{"formula": "TaW₂Si₆", "sg": "C2/m, no. 12", "case": "Vac_Si⁰ (next to 5 Si and 5 W), pure-element reservoirs, 27-atom supercell", "xc": "PBEsol", "E_form [eV]": 3.1}
{"formula": "(110) chalcopyrite copper gallium telluride surface", "case": "8.5 Å thick", "xc": "RPBE+D3", "ionisation energy [eV]": 4.6}
{"formula": "stannite Cu₂HgGeS₄", "sg": "I4̄2m, no. 121", "case": "In_Hg, biaxial ε_∥ = +1.5% on (001), doping level 1/4", "xc": "PET-OMat-S (machine-learned potential)", "substitution energy [eV]": -0.4}
{"formula": "fcc iridium", "sg": "Fm3̄m, no. 225", "case": "Hᵢ⁰, 27-site supercell", "xc": "r2SCAN", "mean density of states in a window of roughly ±0.4 eV centred on E_F [states/eV per atom]": 0.831}